DFT results

| Crystal | Symmetry | Method | K$_{0}$ [GPa] |
|---|---|---|---|
| SrCaPd$_{2}$Ga$_{4}$Si$_{2}$ | #5 | r2SCAN meta-GGA | 85 |
| AlIn$_{3}$PAsSb$_{2}$ | #38 | r2SCAN meta-GGA | 55 |
| Rb2PdF3Cl | Amm2 | PET-MAD-S 1.6 (machine-learned potential) | 21 |
| dipalladium silicide | #225 | PET-OMat-S (machine-learned potential) | 157 |
| Ti$_{2}$NbZn | #139 | DFT (PBEsol) | 136 |
| Sc$_{5}$As$_{4}$Se | #71 | DFT (PBEsol) | 92 |
| BaCd | Pmma | HSE06 hybrid DFT | 19 |
| Ti$_{3}$MoC$_{3}$N | #160 | DFT (PBEsol) | 299 |
| Co$_{2}$Cu$_{5}$ | #71 | MEAM (force field) | 158 |
| Tl$_{2}$HgSiTe$_{4}$ | #121 | PET-OMat-S (machine-learned potential) | 20 |
| Ta5Te2 | I4/mmm | rVV10 | 68 |
| YAsS | Pnma | PET-MAD-S 1.6 (machine-learned potential) | 85 |
| K$_{3}$NaH$_{4}$ | #221 | DFT (PBEsol) | 17 |
| HfTi2Pt2NiAl3 | Amm2 | DFT (PBEsol) | 166 |
| Sr$_{2}$Au$_{3}$Ag | #8 | DFT (PBEsol) | 64 |
| BaSrH$_{2}$Br$_{4}$ | #6 | r2SCAN meta-GGA | 21 |
| Cd$_{3}$Zn$_{3}$S$_{4}$Se$_{2}$ | #8 | Stillinger-Weber (force field) | 69 |
| Bi$_{2}$VSbO$_{8}$ | #82 | HSEsol+SOC | 143 |
| CdBe$_{3}$Te$_{4}$ | #121 | r2SCAN meta-GGA | 54 |
| Mg$_{3}$Y$_{4}$Bi | #166 | DFT (PBEsol) | 49 |
| MnCo2Ga3 | P4/mmm | PET-OMat-S (machine-learned potential) | 143 |
| Au$_{4}$Ag$_{5}$ | #139 | EAM (force field) | 122 |
| Ba$_{6}$MgPbO$_{2}$ | #225 | HSE06 hybrid DFT | 32 |
| Zn$_{3}$PbSe$_{4}$ | #221 | MACE-MPA-0 (machine-learned potential) | 63 |
| La$_{4}$IrRh$_{3}$Au$_{2}$ | #8 | DFT (PBEsol) | 92 |
| Ti2WCo3Ge3 | Amm2 | PET-OMat-S (machine-learned potential) | 186 |
| V2Ni13 | P-1 | DFT (PBEsol) | 239 |
| NaAgC$_{2}$ | #123 | DFT (PBEsol) | 42 |
| V$_{3}$Cr$_{3}$W$_{2}$ | #166 | MACE-MPA-0 (machine-learned potential) | 291 |
| Al$_{2}$InSb$_{3}$ | #36 | PET-OMAD-S+D3(BJ) (machine-learned potential) | 52 |
| AgRh3NiPt4 | Fmm2 | PET-OMat-S (machine-learned potential) | 207 |
| Cs3PtO4 | I4/mmm | MACE-MPA-0 (machine-learned potential) | 33 |